{"formula": "bare Ru(0001) slab", "case": "reaction [C2H3O2]* + Ta(NMe2)5 → NMe2* + [C2H3O2]Ta(NMe2)4* (Ta(NMe2)5 = pentakis(dimethylamido)tantalum) at a full inhibitor layer of acetic acid (bound by AcOH → C2H3O2* + ½ H2; 7.6 per nm²), less one molecule per cell,, A = 1.57 nm², P = 10 Pa", "xc": "transition-state theory on rev-vdW-DF2//r2SCAN+rVV10", "remark": "not checked against measurements; from a constrained structure, not a true saddle; with estimated vibrations", "lg(k/s⁻¹) for the reaction starting from the adsorbed state, 250 °C": -24.5}
{"formula": "4H-SiC", "case": "O in an interstitial position", "xc": "DD-RSH-CAM", "remark": "a further charge may be stable; a lower state may be missing; this method missed its lab check", "maximum stable charge state, q_max [e]": 0.00, "lower end of the stable charge-state range [e]": -2}
{"formula": "amorphous silicon oxycarbide with 9% C and no H (modelled as Si42C10O64)", "case": "one Cl2 molecule, at one cell's lowest site, centred 3.28 Å from the nearest atom of the undisturbed glass, closest contact Cl to O 2.73 Å", "xc": "r2SCAN+rVV10", "remark": "not checked against measurements; the glass is a bond-switching model; for the intact gas, which may also react with the glass", "solution energy (relative to the free gas, negative if bound) [eV]": -0.68, "zero-point energy correction to the solution energy [eV]": 0.02}
{"formula": "bare Cu(111)", "case": "C atom (bonded to 2 H, O and C) of intact adsorbed EtOH, coverage 1.14 per nm²", "xc": "r2SCAN ΔSCF on r2SCAN+rVV10 geometries", "remark": "the hole is probably overscreened in this small cell", "C 1s binding energy (referenced to the Fermi level, calibrated to one measured line) [eV]": 286.63}
{"formula": "m-Hf0.5Zr0.5O2 (110) slab in vacuum (P21/c, 8 cation layers)", "case": "alternating Hf/Zr layers, coverage of 5 H2O per 38 Å² surface cell on each side", "xc": "one-shot HSE06 on r2SCAN+rVV10 orbitals and geometries", "remark": "this method missed its lab check; some molecules are loosely bound and turn easily; sensitive to the arrangement of H; the k-mesh can miss a band edge", "bulk-referenced ionization potential on the side with the higher vacuum level [eV]": 7.57, "bulk-referenced ionization potential on the side with the lower vacuum level [eV]": 7.33}
{"formula": "α-Al2O3", "sg": "R-3c", "case": "Al vacancy neighboring a Si-on-Al substitution, charge 0, spin 1, about C1 symmetry, nucleus: Si with 6 O at 1.75 to 1.88 Å, part of the defect, 3.8 Å from the atom with the most spin", "xc": "DD-PBE0 on HSE06 geometries", "Voronoi spin population of the atom [electrons]": 0.000}
{"formula": "low-density amorphous InGaZnO4 (5.53 g/cm³)", "case": "O atom (bonded to 2 In and 1 Ga; 3.12 Å from the defect) at interstitial H (charge -1; as a hydroxyl; nearest metals Ga at 2.6 Å, Ga at 2.7 Å, Zn at 2.8 Å, In at 2.9 Å and In at 3.0 Å)", "xc": "DFT (r2SCAN)", "remark": "not checked against measurements; a learned potential made the glass; metals trap two of the electrons, and in HSE06 such forms are almost never as stable as charge +1; includes a lasting rearrangement of the glass; without the cell's charged background, about 0.2 eV higher per unit of positive charge; with the core hole its sign may differ", "initial-state O 1s core-level binding energy shift relative to the O average in the defect-free film [eV]": -0.44, "O 1s binding energy shift without final-state effects, relative to the same atom in the absence of the defect [eV]": -0.62}
{"formula": "AlF adsorbed on Al/Ir-terminated IrAl(110)", "xc": "rev-vdW-DF2", "remark": "this method missed its lab check on binding energies", "adsorption free energy in the harmonic approximation at 200 °C and 10 Pa [eV]": -1.99, "adsorption free energy in the harmonic approximation at 300 °C and 10 Pa [eV]": -1.75, "adsorption free energy in the harmonic approximation at 400 °C and 10 Pa [eV]": -1.52}
{"formula": "amorphous Si3N4 with 4.3 NH2 and 4.3 NH per nm²", "case": "reaction N-H* + HfCl4 → N-HfCl3* + HCl at a full inhibitor layer of dichlorodimethylsilane (bound by SiMe2Cl2 + H* → SiC2H6Cl* + HCl; 2.6 per nm²), 1.16 nm² cell", "xc": "r2SCAN+rVV10", "remark": "one patch of a glass that a learned potential made; the slab has a lower form", "length of the reacting Hf–N bond in the transition-state structure [Å]": 2.16, "length of the reacting N–H bond in the transition-state structure [Å]": 1.43, "length of the reacting Hf–Cl bond in the transition-state structure [Å]": 3.41, "length of the reacting H–Cl bond in the transition-state structure [Å]": 1.50}
{"formula": "polar AbA BcB configuration of parallel bilayer WS2", "case": "biaxial strain of -4%, stacking sequence read from the bottom up, capital letters denote anions", "xc": "optB86b-vdW", "remark": "not checked against measurements", "Δφ (electrostatic potential in vacuum, above minus below) [mV]": -42.8, "interlayer shear mode frequency in the rigid-layer approximation [cm⁻¹]": 16.3, "layer-breathing mode (LBM) frequency for rigid layers [cm⁻¹]": 28.4, "energy spacing between the highest and second-highest valence bands at K [meV]": 48, "site-averaged interlayer electrostatic potential difference φ_upper − φ_lower [mV]": -40.8}
{"formula": "isolated Na atom on a suspended pristine 1T-ZrS2 monolayer", "case": "as-landed position, N_sheet = 48 with PBC", "xc": "r2SCAN+rVV10", "remark": "the spin state depends on the k-mesh", "ε_HOMO relative to E_vac on the atom's side [eV]": -4.52, "LUMO energy relative to the vacuum level on the atom's side [eV]": -4.45}
{"formula": "second intermediate in the aqueous oxidation of the Si-Si bond of SiH2(OH)-SiH3 (a cluster model of silicon) by H2O2", "case": "3 further explicit waters, etchant at 1 mol/L, multistep oxidation; at this point: adduct", "xc": "ωB97M-V/SMD//B3LYP-D4", "Si(central)–Si(leaving) Wiberg index": 0.96, "intrinsic atomic orbital partial charge on the central silicon atom [e]": 0.80, "IAO charge on the leaving Si [e]": 0.37}